{"compound": "monoclinic ZnIn2S4", "space_group": "P21/m", "method": "r²SCAN+rVV10", "equilibrium crystal shape (ECS) elongation": 1.28, "equilibrium crystal shape (ECS) flatness": 3.38, "Wulff area ratio A_{hkl}/A_total for the dominant form [%]": 66, "area-weighted mean surface energy from the Wulff construction [J/m²]": 0.30, "nanoparticle formation energy (size 5 nm) [eV atom⁻¹]": -0.750, "Wadell sphericity of the Wulff polyhedron": 0.68}
{"compound": "Ba3Ir2O9", "space_group": "R-3c", "method": "r2SCAN", "equilibrium crystal shape (ECS) elongation": 1, "equilibrium crystal shape (ECS) flatness": 1.26, "Wulff area ratio A_{hkl}/A_total for the dominant form [%]": 65, "area-weighted mean surface energy from the Wulff construction [J/m²]": 0.56, "nanoparticle formation energy (size 5 nm) [eV atom⁻¹]": -1.843, "Wadell sphericity of the Wulff polyhedron": 0.89}